{"compound": "one added water molecule (whole or as two hydroxyls) in amorphous Ga-Zn oxide (Ga:Zn = 2:1)", "system": "at a site beside a void where it rests at charge 0 as two hydroxyls, with O bonded to Ga at 1.87 Å, Zn at 2.06 Å, and O bonded to Ga at 1.88 Å, Zn at 2.05 Å", "method": "HSE06 (relaxed in HSE06)", "remark": "a learned potential made the glass; not checked against measurements, and a related check on crystals missed; one site in one model", "E(2 OH) − E(intact molecule) [eV]": -0.15}
{"compound": "one added water molecule (whole or as two hydroxyls) in amorphous In-Ga-Zn oxide (In:Ga:Zn = 1:3:6)", "system": "at a site beside a void where it rests at charge 0 as two hydroxyls, with O bonded to Zn at 1.96 Å, Zn at 2.01 Å, Zn at 2.08 Å, and O bonded to Zn at 1.96 Å, Zn at 1.97 Å", "method": "HISS", "remark": "a learned potential made the glass; not checked against measurements, and a related check on crystals missed; one site in one model", "E(2 OH) − E(intact molecule) [eV]": -0.60}
{"compound": "water molecule taken up intact or as two OH groups by an amorphous oxide of indium, gallium and zinc in the atomic ratio 1:3:2", "system": "averaged over void-adjacent sites", "method": "HISS", "remark": "a learned potential made the glass; not checked against measurements, and a related check on crystals missed", "E(2 OH) − E(intact molecule) [eV]": -0.50}
{"compound": "one added water molecule (whole or as two hydroxyls) in amorphous Ga-Zn oxide (Ga:Zn = 5:1)", "system": "at a site beside a void where it rests at charge 0 as two hydroxyls, with O bonded to Ga at 1.93 Å, Ga at 2.11 Å, Ga at 2.11 Å, and O bonded to Ga at 1.93 Å, Ga at 1.97 Å", "method": "DD-PBE0", "remark": "a learned potential made the glass; not checked against measurements, and a related check on crystals missed; one site in one model", "E(2 OH) − E(intact molecule) [eV]": -0.15}
{"compound": "one added water molecule (whole or as two hydroxyls) in amorphous In-Ga-Zn oxide (In:Ga:Zn = 2:3:1)", "system": "at a site beside a void where it rests at charge 0 as a whole molecule, with O bonded to In at 2.26 Å", "method": "DD-PBE0", "remark": "a learned potential made the glass; not checked against measurements, and a related check on crystals missed; one site in one model", "E(2 OH) − E(intact molecule) [eV]": 0.08}
{"compound": "one added water molecule (whole or as two hydroxyls) in amorphous In-Zn oxide (In:Zn = 5:1)", "system": "at a site beside a void where it rests at charge 0 as two hydroxyls, with O bonded to In at 2.14 Å, In at 2.16 Å, and O bonded to In at 2.29 Å, In at 2.29 Å, In at 2.34 Å", "method": "DD-PBE0", "remark": "a learned potential made the glass; not checked against measurements, and a related check on crystals missed; one site in one model; includes a lasting rearrangement of the glass", "E(2 OH) − E(intact molecule) [eV]": -1.19}
{"compound": "water molecule taken up intact or as two OH groups by an amorphous oxide of indium, gallium and zinc in the atomic ratio 1:2:1", "system": "at a site beside a void where it rests at charge 0 as two hydroxyls, with O bonded to Ga at 1.88 Å, In at 2.18 Å, and O bonded to Ga at 1.90 Å, In at 2.33 Å", "method": "HISS", "remark": "a learned potential made the glass; not checked against measurements, and a related check on crystals missed; one site in one model", "E(2 OH) − E(intact molecule) [eV]": -1.01}
{"compound": "water molecule taken up intact or as two OH groups by an amorphous oxide of indium, gallium and zinc in the atomic ratio 5:1:6", "system": "at a site beside a void where it rests at charge 0 as two hydroxyls, with O bonded to In at 2.18 Å, In at 2.29 Å, In at 2.34 Å, and O bonded to Zn at 1.98 Å, In at 2.18 Å", "method": "DFT-HSE06", "remark": "a learned potential made the glass; not checked against measurements, and a related check on crystals missed; one site in one model; includes a lasting rearrangement of the glass", "E(2 OH) − E(intact molecule) [eV]": -0.42}
{"compound": "water molecule taken up intact or as two OH groups by an amorphous oxide of indium, gallium and zinc in the atomic ratio 4:2:3", "system": "at a site beside a void where it rests at charge 0 as two hydroxyls, with O bonded to In at 2.19 Å, In at 2.19 Å, Ga at 2.29 Å, and O bonded to In at 2.13 Å, In at 2.16 Å", "method": "HISS", "remark": "a learned potential made the glass; not checked against measurements, and a related check on crystals missed; one site in one model", "E(2 OH) − E(intact molecule) [eV]": -0.26}
{"compound": "one added water molecule (whole or as two hydroxyls) in amorphous In-Zn oxide (In:Zn = 2:1)", "system": "at a site beside a void where it rests at charge 0 as two hydroxyls, with O bonded to Zn at 1.94 Å, In at 2.24 Å, and O bonded to Zn at 2.10 Å, In at 2.21 Å, In at 2.25 Å", "method": "HISS", "remark": "a learned potential made the glass; not checked against measurements, and a related check on crystals missed; one site in one model; includes a lasting rearrangement of the glass", "E(2 OH) − E(intact molecule) [eV]": -1.55}
{"compound": "one added water molecule (whole or as two hydroxyls) in amorphous In-Zn oxide (In:Zn = 1:2)", "system": "at a site beside a void where it rests at charge 0 as two hydroxyls, with O bonded to Zn at 2.02 Å, In at 2.15 Å, In at 2.26 Å, and O bonded to Zn at 2.01 Å, Zn at 2.04 Å, In at 2.16 Å", "method": "DFT-r2SCAN", "remark": "a learned potential made the glass; not checked against measurements, and a related check on crystals missed; one site in one model", "E(2 OH) − E(intact molecule) [eV]": -0.64}
{"compound": "one added water molecule (whole or as two hydroxyls) in amorphous In-Ga oxide (In:Ga = 1:2)", "system": "at a site beside a void where it rests at charge 0 as two hydroxyls, with O bonded to Ga at 1.92 Å, Ga at 2.12 Å, In at 2.48 Å, and O bonded to Ga at 1.98 Å, Ga at 1.98 Å", "method": "DFT-HSE06", "remark": "a learned potential made the glass; not checked against measurements, and a related check on crystals missed; one site in one model", "E(2 OH) − E(intact molecule) [eV]": -1.15}
{"compound": "one added water molecule (whole or as two hydroxyls) in amorphous In-Ga-Zn oxide (In:Ga:Zn = 5:1:3)", "system": "at a site beside a void where it rests at charge 0 as two hydroxyls, with O bonded to Zn at 2.03 Å, In at 2.22 Å, In at 2.31 Å, and O bonded to In at 2.13 Å, In at 2.16 Å, In at 2.43 Å", "method": "DFT-HSE06", "remark": "a learned potential made the glass; not checked against measurements, and a related check on crystals missed; one site in one model", "E(2 OH) − E(intact molecule) [eV]": -1.50}
{"compound": "one added water molecule (whole or as two hydroxyls) in amorphous In-Ga oxide (In:Ga = 2:1)", "system": "at a site beside a void where it rests at charge 0 as two hydroxyls, with O bonded to Ga at 1.86 Å, In at 2.16 Å, and O bonded to Ga at 1.87 Å, In at 2.17 Å", "method": "DFT-HSE06", "remark": "a learned potential made the glass; not checked against measurements, and a related check on crystals missed; one site in one model", "E(2 OH) − E(intact molecule) [eV]": -0.75}
{"compound": "water molecule taken up intact or as two OH groups by an amorphous oxide of indium, gallium and zinc in the atomic ratio 2:1:2", "system": "at a site beside a void where it rests at charge 0 as two hydroxyls, with O bonded to Zn at 2.09 Å, In at 2.25 Å, In at 2.29 Å, and O bonded to Zn at 1.95 Å, In at 2.30 Å", "method": "HSE06 (relaxed in HSE06)", "remark": "a learned potential made the glass; not checked against measurements, and a related check on crystals missed; one site in one model", "E(2 OH) − E(intact molecule) [eV]": -0.14}
{"compound": "extra H2O (molecular or dissociated to form two hydroxyls) in amorphous Ga₂O₃", "system": "at a site beside a void where it rests at charge 0 as two hydroxyls, with O bonded to Ga at 1.88 Å, Ga at 1.95 Å, and O bonded to Ga at 1.99 Å, Ga at 2.03 Å", "method": "HISS", "remark": "a learned potential made the glass; not checked against measurements, and a related check on crystals missed; one site in one model; includes a lasting rearrangement of the glass", "E(2 OH) − E(intact molecule) [eV]": -0.45}
{"compound": "water molecule taken up intact or as two OH groups by an amorphous oxide of indium, gallium and zinc in the atomic ratio 1:1:2", "system": "at a site beside a void where it rests at charge 0 as two hydroxyls, with O bonded to Ga at 1.88 Å, In at 2.18 Å, and O bonded to Zn at 1.99 Å, Ga at 2.06 Å, Zn at 2.09 Å", "method": "HISS", "remark": "a learned potential made the glass; not checked against measurements, and a related check on crystals missed; one site in one model", "E(2 OH) − E(intact molecule) [eV]": -0.30}
{"compound": "one added water molecule (whole or as two hydroxyls) in amorphous In-Ga-Zn oxide (In:Ga:Zn = 2:1:3)", "system": "at a site beside a void where it rests at charge 0 as two hydroxyls, with O bonded to Ga at 2.02 Å, In at 2.12 Å, and O bonded to Ga at 1.89 Å, Zn at 2.06 Å, In at 2.43 Å", "method": "DFT-HSE06", "remark": "a learned potential made the glass; not checked against measurements, and a related check on crystals missed; one site in one model", "E(2 OH) − E(intact molecule) [eV]": -0.54}
{"compound": "water molecule taken up intact or as two OH groups by an amorphous oxide of indium, gallium and zinc in the atomic ratio 1:4:1", "system": "at a site beside a void where it rests at charge 0 as two hydroxyls, with O bonded to Ga at 1.97 Å, In at 2.19 Å, and O bonded to Ga at 1.97 Å, Ga at 2.04 Å, Zn at 2.44 Å", "method": "HSE06 (relaxed in HSE06)", "remark": "a learned potential made the glass; not checked against measurements, and a related check on crystals missed; one site in one model; includes a lasting rearrangement of the glass", "E(2 OH) − E(intact molecule) [eV]": -0.24}
{"compound": "extra H2O (molecular or dissociated to form two hydroxyls) in amorphous InGaZnO₄", "system": "at a site beside a void where it rests at charge 0 as two hydroxyls, with O bonded to Zn at 2.01 Å, Zn at 2.06 Å, In at 2.20 Å, and O bonded to Ga at 2.02 Å, In at 2.12 Å", "method": "DFT-r2SCAN", "remark": "a learned potential made the glass; not checked against measurements, and a related check on crystals missed; one site in one model", "E(2 OH) − E(intact molecule) [eV]": -0.22}